Calculated properties

Formula; System; Functional; Remark; Dissociation energy D_0 [eV]
gas-phase dissociation SiMe3I⁻ (in loosely held pieces) → SiMe3 + I⁻; -; ωB97M-V//ωB97X-D3(BJ); "not checked against measurements; the ion is at best metastable; a dipole-bound anion wouldn't show in this basis"; 0.38
gas-phase dissociation c-C4H2F4⁺ (rearranged) → C4H2F3⁺ (SMILES F[C]1C=CC1(F)F) + F; parent molecule: 3,3,4,4-tetrafluorocyclobutene; ωB97M-V//ωB97X-D3(BJ); not checked against measurements; 2.33
the gas-phase dissociation SnBrI2⁻ → SnI2⁻ + Br; -; ωB97M-V//ωB97X-D3(BJ); not checked against measurements; 3.54
gas-phase dissociation Ir(MeCp)2⁻ → Ir(MeCp) + MeCp⁻; -; ωB97M-V//ωB97X-D3(BJ); not checked against measurements; 3.37